Computed values

According to r2SCAN+rVV10, CsFe2S3 [Cmcm] has a 1D u_rms(Cs) at 298 K of 0.144 Å, a 1D u_rms(Fe) at 298 K of 0.115 Å and a 1D u_rms(S) at 298 K of 0.128 Å.
According to r2SCAN+U, K2SrNi(NO2)6 [Fm-3] has a 1D u_rms(K) at 298 K of 0.175 Å, a 1D u_rms(Sr) at 298 K of 0.097 Å, a 1D u_rms(Ni) at 298 K of 0.093 Å, a 1D u_rms(N) at 298 K of 0.112 Å and a 1D u_rms(O) at 298 K of 0.144 Å.
According to r2SCAN, AgAlS4Zn2 [I-42m] has a 1D u_rms(Ag) at 298 K of 0.143 Å, a 1D u_rms(Zn) at 298 K of 0.110 Å, a 1D u_rms(Al) at 298 K of 0.092 Å and a 1D u_rms(S) at 298 K of 0.097 Å.
According to r2SCAN+U, Co2MgO6Sb [R3] has a 1D u_rms(Mg) at 298 K of 0.070 Å, a 1D u_rms(Co) at 298 K of 0.061 Å, a 1D u_rms(Sb) at 298 K of 0.053 Å and a 1D u_rms(O) at 298 K of 0.069 Å.
According to r2SCAN, CrEuO6Te [P-31c] has a 1D u_rms(Eu) at 298 K of 0.074 Å, a 1D u_rms(Cr) at 298 K of 0.065 Å, a 1D u_rms(Te) at 298 K of 0.059 Å and a 1D u_rms(O) at 298 K of 0.082 Å.
At the r2SCAN level, AlC3Ta4 [P6_3/mmc] shows a 1D u_rms(Ta) at 298 K of 0.048 Å, a 1D u_rms(Al) at 298 K of 0.082 Å and a 1D u_rms(C) at 298 K of 0.057 Å.